DFT results

Within r2SCAN, an O atom (bonded to 1 In, 1 Ga and 1 Zn; 2.39 Å from the defect) at an O vacancy holding one H (charge -1; as H on metal; the missing O was bonded to 2 Ga and 2 Zn; nearest metals Zn at 1.3 Å, Zn at 1.6 Å, Ga at 2.3 Å, In at 2.8 Å and Ga at 3.2 Å) in InGaZnO4 (amorphous, quench rate = 3 K/ps) (remark: such values missed their lab check; a learned potential made the glass; it may ionize in a larger cell; metals trap two of the electrons, and in HSE06 such forms are almost never as stable as charge +1) is found to have an electric quadrupole coupling constant C_Q of the O-17 nucleus of -3.85 MHz and a η (EFG) of 0.30.